crystal  space group  system  method  remark  workfunction [eV]
Zr<sub>4</sub>RuAlC<sub>2</sub>(11-20)  P-6m2  4.9 Å film  r²SCAN  -  3.38
Ag<sub>3</sub>Te(0001)  P6<sub>3</sub>/mmc  7.1 Å film  HSE06  doubtful  4.06
Th2Ge  -  (101) film, about 12 Å thick, with Ga for the outermost Ge  r²SCAN  -  2.97
Pd<sub>8</sub>SbP<sub>2</sub>(100)  C2/m  7.1 Å film  PBEsol  doubtful: this method may have relaxed the cell to another structure than the given one  4.71
ScAg<sub>8</sub>Zn<sub>2</sub>  -  thin (110)-oriented layer, about 8 Å thick (on the ordered crystal's own axes), with Cu for the outermost Ag  HSE06  -  4.30
IrCo(10-11)  P-3m1  4.4 Å film  r²SCAN  doubtful  4.64
TiW<sub>4</sub>(110)  I4/m  14.9 Å film  r2SCAN+rVV10  -  4.16
Ca5PdAg4  P4/mmm  (101) surface, 10.6 Å film  r²SCAN  -  3.18
Sn<sub>2</sub>HgBi<sub>2</sub>(100)  P-1  8.8 Å film  r²SCAN  -  4.33
Ti<sub>3</sub>Fe<sub>2</sub>Ga(110)  P4/mmm  8.2 Å film  PBEsol  -  4.39
BaLa2Pt  R-3m  (11-20) surface, 10.6 Å film  r²SCAN  -  2.64
CaMgPt<sub>2</sub>Al<sub>2</sub>(10-10)  P-3m1  15.2 Å film  LDA  -  4.43